| formula | case | method | remark | defect level (+2/+1) above E<sub>v</sub> with -2% biaxial strain in the (001) plane, in the energetically preferred orientation [eV] | defect level (+2/+1) above E<sub>v</sub> with +2% biaxial strain in the (001) plane, in the energetically preferred orientation [eV] | thermodynamic transition level (+2/+1) relative to the valence band maximum, uniaxial stress along [110] giving -1% strain, energetically preferred orientation [eV] | thermodynamic transition level (+2/+1) relative to the valence band maximum, uniaxial stress along [110] giving +1% strain, energetically preferred orientation [eV] |
|---|---|---|---|---|---|---|---|
| diamond cubic silicon | Pd<sub>Si</sub> center, charge-state-specific ground-state geometry | DFT-HSE06 | a charge isn't stable at this strain | -0.201 | -0.167 | -0.051 | -0.046 |